Calculated properties

Q: What does a test of r2SCAN+U's magnetic order (no splitting calculated) give for Mo3 Ni2 O8 [P6₃mc] (remark: not an altermagnet)?
A: The HSE06 mean altermagnetic band splitting is 0.000 eV.

Task: estimate the a test of r2SCAN+U's magnetic order (no splitting calculated) result for Ni4(PO4)3 [I-42d] (remark: not an altermagnet).
Answer: HSE06 mean altermagnetic band splitting 0.000 eV

Q: What does a test of r2SCAN's magnetic order (no splitting calculated) give for orthorhombic FeGaO3 [Pna21] (remark: not an altermagnet)?
A: The HSE06 mean altermagnetic band splitting is 0.000 eV.

Q: What does a test of r2SCAN+U's magnetic order (no splitting calculated) give for Cu1 O3 Sr2 [Immm] (remark: not an altermagnet)?
A: The HSE06 mean altermagnetic band splitting is 0.000 eV.

Q: What does a test of r2SCAN+U's magnetic order (no splitting calculated) give for CrTi2F9 [C2] (remark: not an altermagnet)?
A: The HSE06 mean altermagnetic band splitting is 0.000 eV.

Q: What does a test of r2SCAN+U's magnetic order (no splitting calculated) give for K2Cu9CdV6O26 [Pm] (remark: not an altermagnet)?
A: The HSE06 mean altermagnetic band splitting is 0.000 eV.

Task: estimate the DFT-HSE06 result for Co2 F2 O3 Te1 [Pnma].
Answer: HSE06 mean altermagnetic band splitting 0.0154 eV

Task: estimate the a test of r2SCAN+rVV10's magnetic order (no splitting calculated) result for TlCu(CO₃)(OH) [P6₃/m] (remark: not an altermagnet).
Answer: HSE06 mean altermagnetic band splitting 0.000 eV

Q: What does DFT-HSE06 give for orthorhombic YFeO3 [Pnma]?
A: The HSE06 mean altermagnetic band splitting is 0.017 eV.

Q: What does a test of r2SCAN+U's magnetic order (no splitting calculated) give for Al1 Ce2 O6 V1 [P2₁/c] (remark: not an altermagnet)?
A: The HSE06 mean altermagnetic band splitting is 0.000 eV.

Task: estimate the a test of r2SCAN+rVV10's magnetic order (no splitting calculated) result for Cu₂C₃N₆H₆Br₂ [P2₁/m] (remark: not an altermagnet).
Answer: HSE06 mean altermagnetic band splitting 0.000 eV

Q: What does a test of r2SCAN's magnetic order (no splitting calculated) give for YCr(BO3)2 [R-3] (remark: not an altermagnet)?
A: The HSE06 mean altermagnetic band splitting is 0.000 eV.